Calculated properties

K2PbSeTe (space group P21/m, monoclinic) | r2SCAN+D3(BJ) (remark: doubtful: it includes the strain energy of another functional's geometry) | formation enthalpy: -0.99 eV atom⁻¹
Ga3Al2N4Sb (space group R3m, rhombohedral) | TPSS (remark: doubtful: it includes the strain energy of another functional's geometry) | formation enthalpy: -0.69 eV atom⁻¹
RbKBaSrBr6 (space group R3, rhombohedral) | DFT-PBEsol | formation enthalpy: -2.12 eV atom⁻¹
AlBr2I (space group P63/mmc, hexagonal) | TPSS (remark: doubtful: it includes the strain energy of another functional's geometry) | formation enthalpy: -0.43 eV atom⁻¹
Na2ZnSnSe3S (space group Cm, monoclinic) | PET-OMat-S (machine-learned potential) | formation enthalpy: -0.75 eV atom⁻¹
Hf-Pd-Ag compound Hf2PdAg (space group Fm-3m, cubic) | r2SCAN+rVV10 | formation enthalpy: -0.22 eV atom⁻¹
ordered Cd0.6Hg0.4S (space group I-4m2, tetragonal) | DFT-PBEsol | formation enthalpy: -0.46 eV atom⁻¹
Ti-Cu-Ga compound TiCu2Ga (space group P4/mmm, tetragonal) | r2SCAN+rVV10 | formation enthalpy: -0.17 eV atom⁻¹